Task: estimate the transition-state theory on optB88-vdW//r²SCAN+rVV10 (no better than guessing on published processes) result for the initial uptake of tetrakis(dimethylamido)hafnium after the inhibitor acetylacetone (enol) (100 Pa; a layer with a one-molecule gap in each cell wherever it stays) on bare W(110) versus amorphous HfO2 with 6.7 OH per nm² (precursor at 10 Pa) (remark: r2SCAN+rVV10 missed its lab check on sticking probabilities; first steps on ideal surfaces, not a film's selectivity; one patch of a glass that a learned potential made; the limits are for a further step that takes 1 s or no time; this approach missed its lab check on selectivity; uptake on HfO2 is rough; uptake on W(110) is rough).
Answer: lower limit of log_10[R_uptake(W(110))/R_uptake(HfO2)] at 150 °C 1.2, lower limit of log_10[R_uptake(W(110))/R_uptake(HfO2)] at 250 °C 0.9, lower limit of log_10[R_uptake(W(110))/R_uptake(HfO2)] at 350 °C 0.7, upper limit of the log10 uptake-rate ratio W(110)/HfO2 at 150 °C 11.9, upper limit of the log10 uptake-rate ratio W(110)/HfO2 at 250 °C 9.6 and upper limit of the log10 uptake-rate ratio W(110)/HfO2 at 350 °C 8.0